formula & space group & functional & energy relative to zinc blende [meV atom⁻¹] \\
\hline
indium phosphide & P42/mnm & Vashishta (force field) & 88.32 \\
rock salt magnesium telluride & - & DFT-PBEsol & -2.47 \\